Simulation summary

When the reaction [C4H4N]* + HfCp(NMe2)3 → NMe2* + [C4H4N]Hf(C5H5)(NMe2)2 (HfCp(NMe2)3 = (cyclopentadienyl)tris(dimethylamido)hafnium) at a full inhibitor layer of pyrrole (bound by pyrrole + OH* → C4H4N* + H2O; 3.3 per nm²) on amorphous HfO2 with 6.7 OH per nm² (1.19 nm² cell, gas at 10 Pa) is calculated with transition-state theory on optB88-vdW//r2SCAN+rVV10 (remark: not checked against measurements; one patch of a glass that a learned potential made; with estimated vibrations), the kB T² d ln k_des/dT for the gaseous product at 250 °C is 1.28 eV and the log10 k in s⁻¹ for the product desorption step at 250 °C is 8.8.

When a Be substitutional on Al in aluminum nitride (AlN) (charge -1, no free-carrier scattering, 1e20 defects/cm³) is calculated with r2SCAN + T-matrix and Boltzmann transport (remark: this method missed its lab check on dopants that give free carriers; the defect's scattering is probably a little low), the mode-averaged phonon-defect scattering rate at ν = 2 THz is 0.089 ns⁻¹, the mode-averaged phonon-defect scattering rate at ν = 3 THz is 0.48 ns⁻¹, the mode-averaged phonon-defect scattering rate at ν = 4 THz is 1.6 ns⁻¹, the mode-averaged phonon-defect scattering rate at ν = 6 THz is 8.3 ns⁻¹, the mode-averaged phonon-defect scattering rate at ν = 8 THz is 47 ns⁻¹ and the mode-averaged phonon-defect scattering rate at ν = 12 THz is 97 ns⁻¹.